First-principles data

rubidium yttrium fluoride (Rb3YF6) (space group P-31c)
functional: r²SCAN
formation enthalpy: -3.54 eV atom⁻¹

Li5Mg3MoO8F (space group R3)
functional: r²SCAN
formation enthalpy: -2.56 eV atom⁻¹

gold iodide (AuI) (space group P4_2/ncm)
functional: r2SCAN+D3
formation enthalpy: -0.03 eV atom⁻¹
lab value: formation enthalpy = 0.2 kcal/mol (298 K)

LuZnAl intermetallic (space group R-3m)
functional: r²SCAN
formation enthalpy: -0.46 eV atom⁻¹

rubidium iron fluoride (RbFe2F7) (space group P4/mmm)
functional: r2SCAN+U
formation enthalpy: -2.75 eV atom⁻¹

ZrGeTe (space group P-3m1)
functional: PBE
formation enthalpy: -0.52 eV atom⁻¹

K3B6O10Cl (space group R3m)
functional: r²SCAN
formation enthalpy: -2.56 eV atom⁻¹

YPtZn2 intermetallic (space group Cmcm)
functional: r²SCAN
formation enthalpy: -0.78 eV atom⁻¹

Co7Ni intermetallic (space group Im-3m)
functional: PBE
formation enthalpy: 0.09 eV atom⁻¹

CaFeSiO5 (space group C2/c)
functional: r²SCAN
formation enthalpy: -2.56 eV atom⁻¹

RbAlTe2O8 (space group C2/m)
functional: r²SCAN
formation enthalpy: -1.53 eV atom⁻¹

K2Cu2GeS4 (space group P2/c)
functional: r2SCAN+rVV10
formation enthalpy: -0.83 eV atom⁻¹

Y2MgNi3Sb3 (space group P3m1)
functional: r²SCAN
formation enthalpy: -0.77 eV atom⁻¹

famatinite Cu3SbS4
functional: HSEsol
formation enthalpy: -0.34 eV atom⁻¹
lab value: formation enthalpy = -200 kJ/mol (298 K, EMF)

barium palladium sulfide (BaPdS3) (space group P6_3/mmc)
functional: optB86b-vdW
formation enthalpy: -1.03 eV atom⁻¹

potassium iron palladium fluoride (KFePdF6) (space group Imma)
functional: r2SCAN+U
formation enthalpy: -2.32 eV atom⁻¹

technetium phosphide (TcP4) (space group P-1)
functional: r²SCAN
formation enthalpy: -0.48 eV atom⁻¹

thallium copper oxide (TlCuO3) (space group R3c)
functional: r²SCAN
formation enthalpy: -0.65 eV atom⁻¹

Li2NiSi (space group P4/nmm)
functional: r²SCAN
formation enthalpy: -0.37 eV atom⁻¹

lead copper iron sulfide (PbCuFeS3) (space group Cc)
functional: r²SCAN
formation enthalpy: -0.50 eV atom⁻¹

Ca5Mg4In intermetallic (space group P4/mmm)
functional: r²SCAN
formation enthalpy: -0.19 eV atom⁻¹

NaH4BO4 (space group Pba2)
functional: r2SCAN+rVV10
formation enthalpy: -1.63 eV atom⁻¹
lab value: NaH4BO4 (P-1): formation enthalpy = -378 kcal/mol (298 K)

orthorhombic NdCoO3 (space group Pnma)
functional: PBE
formation enthalpy: -2.17 eV atom⁻¹

BaNiAs (space group P-6m2)
functional: r2SCAN+rVV10
formation enthalpy: -0.82 eV atom⁻¹